DFT results

compound	symmetry	system	theory	remark	result
tetragonal Hf-Mo-Pt compound Hf2MoPt	P4/mmm, No. 123	neutral V_Pt, 32-atom supercell	vdW-DF2	-	electronic density of states near the Fermi level (within about 0.4 eV) 0.695 states/eV per atom
Ag4Cu5	P3m1	-	mBEEF	doubtful: it includes the strain energy of another functional's geometry	formation enthalpy 0.11 eV per atom
tetragonal As2 F2 O1 Sr2 Ti2	I4/mmm, No. 139	(100) facet, thickness t = 4.0 Å	GGA-PBEsol	-	WF 3.27 eV
trigonal Ba1 O6 Pt1 Te1	P312, No. 149	-	r²SCAN	doubtful	directional harmonic mean hole mass ⟨1/m_h*⟩⁻¹ 3.966 mₑ
trigonal Pd-Au-In compound PdAuIn2	P-3m1, No. 164	(10-10) facet, thickness t = 10.9 Å	r2SCAN+SOC	-	calculated band gap 0.00 eV
monoclinic Co1 I2 O6	P21, No. 4	(001) facet, thickness t = 9.3 Å	r²SCAN	-	electron affinity 3.31 eV
orthorhombic Ca-Mg-Zn compound CaMg5Zn2	Immm, No. 71	-	r²SCAN	-	B_0 36 GPa
trigonal titanium tantalum silicide TiTaSi	P31m, No. 157	As_Si (6-fold site), substituted fraction x = 1/9	GGA-PBEsol	-	substitution energy E_sub 0.02 eV
rhombohedral Ba-Ca-Mg-In compound BaCa2Mg2In2	R-3m, No. 166	Pb_In, substituted fraction x = 1/8	vdW-DF-C09	-	electronic density of states near the Fermi level (within about 0.4 eV) 0.533 states/eV per atom
tetragonal Ba-Zn-Bi compound BaZn2Bi2	I4/mmm, No. 139	P_Bi, 25% P doping	HSE	doubtful	electronic density of states near the Fermi level (within about 0.4 eV) 0.219 states/eV per atom
monoclinic hafnium platinum germanide Hf2PtGe2	C2/m, No. 12	(010) facet, thickness t = 8.1 Å	SevenNet-0 (machine-learned potential)	-	surface energy γ 1.43 J m⁻²
cubic lithium zinc silicide Li2ZnSi	F-43m, No. 216	(110) facet, thickness t = 4.2 Å	r²SCAN	-	WF 3.11 eV
monoclinic titanium oxide Ti5O2	C2/c, No. 15	(001) facet, thickness t = 8.0 Å	HSE	-	WF 2.95 eV
TaMo3S4Se4	Pm	-	rVV10	-	average volume per atom 20.3 A^3/atom
cubic Tb-Ag-Cu compound TbAgCu4	F-43m, No. 216	Pt_Ag, substituted fraction x = 1/4	vdW-DF2	-	electronic density of states near the Fermi level (within about 0.4 eV) 1.123 states/eV per atom; degree of spin polarisation around E_F -59.41 %; total spin moment m_s of the cell 23.57 μ_B; largest single-site spin moment (m_max) 5.705 μ_B
monoclinic hafnium niobium vanadium nitride Hf2NbVN4	Cm, No. 8	neutral v_V, 32-atom supercell	PBEsol+DMFT	-	highest long-lived on-site d-electron moment in the paramagnetic (PM) phase 0.494 μ_B; max. d-shell μ_inst 1.791 μ_B